Calculated properties

At the r2SCAN+rVV10 level, a P4mm PbTiO$_3$(001) slab between two SrO-terminated SrRuO$_3$(001) electrodes held at the same potential (21 cation planes thick, ending in TiO2, cubic perovskite SrRuO3 strained to fit the film, abrupt single-domain model, at the interface that the polarization points away from) (remark: not checked against measurements) shows a d$_{int}$ (last cation plane of the film to first plane of the electrode) of 2.04 angstrom, a corrugation of the electrode plane nearest the film of 0.21 angstrom, a Bader charge per unit area of the electrode half nearer the interface of 2.26 e/nm², an average net Bader charge of the outermost O in the film of -1.29 e and a signed distance from the film's outermost cation plane to its outermost oxygen atom (outward positive) of 0.21 angstrom.
At the r2SCAN+rVV10 level, (001)-oriented o-ZrO$_2$ (Pca2_1) between two shorted SrVO$_3$(001) electrodes terminated by SrO planes (8 cation planes thick, cubic perovskite SrVO3 strained to fit the film, abrupt single-domain model, polarization counted from cubic fluorite, at the interface that the polarization points away from) (remark: not checked against measurements; the electrode is strained by up to 6.3%) shows a d$_{int}$ (last cation plane of the film to first plane of the electrode) of 3.18 angstrom, a corrugation of the electrode plane nearest the film of 0.29 angstrom, a Bader charge per unit area of the electrode half nearer the interface of 2.47 e/nm², an average net Bader charge of the outermost O in the film of -1.33 e and a signed distance from the film's outermost cation plane to its outermost oxygen atom (outward positive) of 1.23 angstrom.
At the r2SCAN+rVV10 level, a shorted capacitor of wurtzite AlN (0001) between Al(111) electrodes (8 cation planes thick, fcc Al strained to fit the film, abrupt single-domain model, at the interface that the polarization points toward) (remark: not checked against measurements; an electrode reconstructed) shows a d$_{int}$ (last cation plane of the film to first plane of the electrode) of 2.59 angstrom, a corrugation of the electrode plane nearest the film of 0.16 angstrom, a Bader charge per unit area of the electrode half nearer the interface of -3.34 e/nm², an average net Bader charge of the outermost N in the film of -2.41 e and a signed distance from the film's outermost cation plane to its outermost nitrogen atom (outward positive) of -0.59 angstrom.
At the r2SCAN+rVV10 level, a shorted capacitor of polar (Pca21) Hf0.5Zr0.5O2 (001) on Ti-ended TiN(111) and under W(110) (8 cation planes thick, ordered alloy, rock-salt TiN and bcc W strained to fit the film, abrupt single-domain model, polarization counted from cubic fluorite, polarized away from the top interface, at the interface that the polarization points away from) (remark: not checked against measurements; the film became distorted at an interface) shows a d$_{int}$ (last cation plane of the film to first plane of the electrode) of 2.76 angstrom, a corrugation of the electrode plane nearest the film of 0.22 angstrom, a Bader charge per unit area of the electrode half nearer the interface of 2.92 e/nm², an average net Bader charge of the outermost O in the film of -1.26 e and a signed distance from the film's outermost cation plane to its outermost oxygen atom (outward positive) of 1.44 angstrom.
According to r2SCAN+rVV10, ferroelectric orthorhombic (Pca2_1) ZrO$_2$(111) sandwiched between short-circuited Pt(111) electrodes (6 cation planes thick, fcc Pt strained to fit the film, abrupt single-domain model, polarization counted from cubic fluorite, at the interface that the polarization points toward) (remark: not checked against measurements) has a d$_{int}$ (last cation plane of the film to first plane of the electrode) of 2.75 angstrom, a corrugation of the electrode plane nearest the film of 0.31 angstrom, a Bader charge per unit area of the electrode half nearer the interface of -1.60 e/nm², an average net Bader charge of the outermost O in the film of -1.23 e and a signed distance from the film's outermost cation plane to its outermost oxygen atom (outward positive) of 0.82 angstrom.
At the r2SCAN+rVV10 level, the Al(111)/wz-Al$_{0.67}$Sc$_{0.33}$N(0001)/Al(111) heterostructure under short-circuit conditions (6 cation planes thick, ordered alloy with zigzag chains of the rarer cation, fcc Al strained to fit the film, abrupt single-domain model, at the interface that the polarization points away from) (remark: not checked against measurements; an electrode reconstructed) shows a d$_{int}$ (last cation plane of the film to first plane of the electrode) of 2.59 angstrom, a corrugation of the electrode plane nearest the film of 0.88 angstrom, a Bader charge per unit area of the electrode half nearer the interface of 5.70 e/nm², an average net Bader charge of the outermost N in the film of -2.29 e and a signed distance from the film's outermost cation plane to its outermost nitrogen atom (outward positive) of 0.57 angstrom.
At the r2SCAN+rVV10 level, (0001)-oriented wurtzite AlN between short-circuited silicon-terminated NiSi$_2$(001) electrodes (8 cation planes thick, fluorite-type NiSi2 strained to fit the film, abrupt single-domain model, at the interface that the polarization points toward) (remark: not checked against measurements; an electrode reconstructed) shows a d$_{int}$ (last cation plane of the film to first plane of the electrode) of 2.45 angstrom, a corrugation of the electrode plane nearest the film of 0.07 angstrom, a Bader charge per unit area of the electrode half nearer the interface of -5.58 e/nm², an average net Bader charge of the outermost N in the film of -2.39 e and a signed distance from the film's outermost cation plane to its outermost nitrogen atom (outward positive) of -0.60 angstrom.
At the r2SCAN+rVV10 level, a P4mm BaTiO$_3$(001) slab between two RuO$_2$-terminated SrRuO$_3$(001) electrodes held at the same potential (17 cation planes thick, ending in BaO, cubic perovskite SrRuO3 strained to fit the film, abrupt single-domain model, with Ca in place of all the outermost cations at its top interface, polarized toward the top interface, at the interface that the polarization points toward) (remark: not checked against measurements) shows a d$_{int}$ (last cation plane of the film to first plane of the electrode) of 1.80 angstrom, a corrugation of the electrode plane nearest the film of 0.10 angstrom, a Bader charge per unit area of the electrode half nearer the interface of -2.20 e/nm², an average net Bader charge of the outermost O in the film of -1.15 e and a signed distance from the film's outermost cation plane to its outermost oxygen atom (outward positive) of -0.08 angstrom.